First-principles data

Calculations on Li2MoO6Te (space group P2_1/c) with r²SCAN + SOC yield a hole-band spin splitting of 0.00 meV, a valence-band spin-splitting coefficient α of 0.00 eV Å, a magnitude of the conduction-band spin splitting of 0.00 meV and a spin-splitting coefficient αCB of 0.00 eV Å.
With r²SCAN + SOC, we obtain for Rb3PdH5 (space group P4/mbm) a hole-band spin splitting of 0.00 meV, a valence-band spin-splitting coefficient α of 0.00 eV Å, a magnitude of the conduction-band spin splitting of 0.00 meV and a spin-splitting coefficient αCB of 0.00 eV Å.
Calculations on C15H13NO3 (space group P-1) with r²SCAN + SOC yield a hole-band spin splitting of 0.00 meV, a valence-band spin-splitting coefficient α of 0.00 eV Å, a magnitude of the conduction-band spin splitting of 0.00 meV and a spin-splitting coefficient αCB of 0.00 eV Å.
With r²SCAN + SOC, we obtain for KFr2As (space group P6_3/mmc) a hole-band spin splitting of 0.00 meV, a valence-band spin-splitting coefficient α of 0.00 eV Å, a magnitude of the conduction-band spin splitting of 0.00 meV and a spin-splitting coefficient αCB of 0.00 eV Å.
Calculations on ZnGeSe2 (space group R3m) with r²SCAN + SOC yield a hole-band spin splitting of 87 meV, a magnitude of the conduction-band spin splitting of 0.00 meV and a spin-splitting coefficient αCB of 0.15 eV Å.
With r²SCAN + SOC, we obtain for Ag4TeSe2 (space group P1) a hole-band spin splitting of 19 meV and a magnitude of the conduction-band spin splitting of 12 meV.
With r²SCAN + SOC, we obtain for ThPbTe3 (space group P2_1/m) a hole-band spin splitting of 0.00 meV, a valence-band spin-splitting coefficient α of 0.00 eV Å, a magnitude of the conduction-band spin splitting of 0.00 meV and a spin-splitting coefficient αCB of 0.00 eV Å.
Calculations on wolframite-type magnesium tungstate (space group P2/c) with r²SCAN + SOC yield a hole-band spin splitting of 0.00 meV, a valence-band spin-splitting coefficient α of 0.00 eV Å, a magnitude of the conduction-band spin splitting of 0.00 meV and a spin-splitting coefficient αCB of 0.00 eV Å.
Calculations on Ba5B3O9F (space group Pnma) with r²SCAN + SOC yield a hole-band spin splitting of 0.00 meV, a valence-band spin-splitting coefficient α of 0.00 eV Å, a magnitude of the conduction-band spin splitting of 0.00 meV and a spin-splitting coefficient αCB of 0.00 eV Å.
Calculations on C10H16Ga2 (space group P2_1/c) with r²SCAN + SOC yield a hole-band spin splitting of 0.00 meV, a valence-band spin-splitting coefficient α of 0.00 eV Å, a magnitude of the conduction-band spin splitting of 0.00 meV and a spin-splitting coefficient αCB of 0.00 eV Å.
Calculations on antimony trifluoride (space group C2/m) with r²SCAN + SOC yield a hole-band spin splitting of 0.00 meV, a valence-band spin-splitting coefficient α of 0.00 eV Å, a magnitude of the conduction-band spin splitting of 0.00 meV and a spin-splitting coefficient αCB of 0.00 eV Å.
With r²SCAN + SOC, we obtain for BeLi4H6 (space group Cc) a hole-band spin splitting of 0.00 meV and a magnitude of the conduction-band spin splitting of 0.00 meV.
Calculations on GaAsS4 (space group P2_1/c) with r²SCAN + SOC yield a hole-band spin splitting of 0.00 meV, a valence-band spin-splitting coefficient α of 0.00 eV Å, a magnitude of the conduction-band spin splitting of 0.00 meV and a spin-splitting coefficient αCB of 0.00 eV Å.
Calculations on Ba2C4O4N4 (space group P-1) with r²SCAN + SOC yield a hole-band spin splitting of 0.00 meV, a valence-band spin-splitting coefficient α of 0.00 eV Å, a magnitude of the conduction-band spin splitting of 0.00 meV and a spin-splitting coefficient αCB of 0.00 eV Å.
With r²SCAN + SOC, we obtain for YTl5F8 (space group I-4) a hole-band spin splitting of 0.00 meV and a magnitude of the conduction-band spin splitting of 27 meV.
With r²SCAN + SOC, we obtain for weissbergite (thallium antimony sulfide) a hole-band spin splitting of 0.00 meV, a valence-band spin-splitting coefficient α of 0.00 eV Å, a magnitude of the conduction-band spin splitting of 0.00 meV and a spin-splitting coefficient αCB of 0.00 eV Å.